Calculated properties

Crystal & Case & Functional & Remark & Result \\
\hline
α-cristobalite SiO2(101) with 4.9 single silanols per nm² & C atom (in a molecule with no bond to the surface; bonded to H, 2 C and Mo; one of 12 alike) of intact adsorbed Mo(C6H6)2, coverage 0.61 per nm² & r2SCAN ΔSCF on r2SCAN+rVV10 geometries & not checked against measurements & core-level C 1s binding-energy shift (relative to C bonded to H, 2 C and Mo in gaseous Mo(C6H6)2) 0.09 eV; initial-state part of the C 1s shift (relative to C bonded to H, 2 C and Mo in gaseous Mo(C6H6)2) 0.64 eV; final-state (screening) part of the C 1s shift (relative to C bonded to H, 2 C and Mo in gaseous Mo(C6H6)2) -0.55 eV \\
isolated Pt adatom on Rh(111) under 3% biaxial tensile strain & - & transition-state theory on r2SCAN+rVV10 with PBEsol's prefactor & not checked against measurements; the slab's magnetism may be an artefact & surface-diffusion hop rate per path, lowest-barrier direction, 25 °C 2.2e+09 s⁻¹; surface-diffusion hop rate per path, lowest-barrier direction, 100 °C 8.6e+09 s⁻¹; surface-diffusion hop rate per path, lowest-barrier direction, 250 °C 4e+10 s⁻¹ \\
amorphous In-Zn oxide (In:Zn = 5:1) & O atom (bonded to 2 In and 1 Zn; to 3 In and 1 Zn without the defect; 3.49 Å from the defect) at an O vacancy (charge 0; the missing O was bonded to 3 In and 1 Zn; nearest metals In at 2.1 Å, Zn at 2.1 Å, In at 2.1 Å, In at 2.4 Å and In at 3.8 Å) & DFT-r2SCAN & such values missed their lab check; a learned potential made the glass; it may ionize in a larger cell & ¹⁷O quadrupolar coupling constant C_Q 3.32 MHz; quadrupole asymmetry parameter η 0.10 \\
O vacancy with added 2 H near the interface of SiO2 on Si(001) (model 2) & 0.2 Å into the amorphous SiO2 from interface 1 & DFT-r2SCAN & one site in one model; not checked against measurements & passivation energy relative to H2 molecules (negative if exothermic) with the Fermi level at Si midgap -1.04 eV \\
amorphous Al2O3 bearing 7.2 fluorine atoms per square nanometer & F atom (bonded to 2 Al of the surface; F-surface Al 1.90 to 1.91 Å) of reacted F2 (split into 2 × F (on Al)), coverage 0.90 per nm² & PBEsol ΔSCF on r2SCAN+rVV10 geometries & its lab check passed, but had no case like this; one small patch, and a learned potential made the glass; the surface is metastable, as it has a lower form; other products may be lower & F 1s binding energy (referenced to the vacuum level of the adsorbate-free surface, calibrated to one measured line) 691.62 eV \\
Zn2SnO4 (P4122), with 6.25% of Zn replaced by Al (1.5 × 10^21 cm^-3) & periodic array of neutral dopants, site beside 6 O, at the undoped r2SCAN lattice, site symmetry 2 & DFT-r2SCAN & not checked against measurements & mean Al nearest-neighbour bond length 1.948 angstrom; distance from Al to its closest neighboring atom 1.903 angstrom; longest first-neighbour distance around the aluminum atom 2.004 angstrom; displacement Δr of Al relative to the host lattice site 0.07 angstrom; mean bond distance between the atom to be replaced and its first neighbours in the perfect host crystal 2.123 angstrom; average linear lattice strain if the cell were allowed to relax -0.014 % \\
HF-induced Ge-H bond rupture in the GeH2(SiH3)-H cluster of SiGe, with H3O⁺, in water & 3 further explicit waters, etchant at 1 mol/L, its parts already together, direct path with no adduct & PBE0-D3(BJ)/SMD//B3LYP-D4 & this method missed its lab check & relative Gibbs energy of the pre-reactive complex (25 °C, separated reactants as zero) 29.3 kJ mol⁻¹; transition-state Gibbs energy with respect to the separated reactants at 25 °C (Ge-F bond forming, Ge-H bond breaking, 3 hydrogen transfers) 130.8 kJ mol⁻¹; ΔG_PC relative to isolated reactants (T = 25 °C) 25.4 kJ mol⁻¹ \\
bare diamond(100), with symmetric dimers (2×1) & C atom (in C8H23HfN4; bonded to 3 H and N; one of 7 alike) of reacted Hf(NMe2)4 (split into C8H23HfN4 (on C) and H (on C)), coverage 0.99 per nm² & r2SCAN ΔSCF on r2SCAN+rVV10 geometries & not checked against measurements; other products may be lower & core-level C 1s binding-energy shift relative to C bonded to 3 H and N in gaseous Hf(NMe2)4, a mean over 8 such atoms 0.15 eV; initial-state part of the C 1s shift relative to C bonded to 3 H and N in gaseous Hf(NMe2)4, a mean over 8 such atoms 1.25 eV; C 1s core-level shift, final-state (screening) term, referenced to the average over 8 C bound to 3 H and N in gaseous TDMAH -1.10 eV \\